Calculations on In3Al2N4Sb (Cm) with r2SCAN (remark: without LO-TO splitting) yield a maximum zone-center phonon frequency (no LO-TO splitting) of 665 cm^-1. Calculations on W2MoCrN4 (P-3m1) (+1.5% uniaxial strain along [11-20]) with PBEsol (remark: doubtful) yield a lattice parameter a of 2.822 Å, a lattice parameter c of 10.99 Å, a density ρ of 12.41 g cm⁻³, a mean distance to the closest neighbouring atom of 2.115 Å, a d_min(Cr–first shell) of 2.079 Å and a maximum first-shell bond length around chromium of 2.089 Å.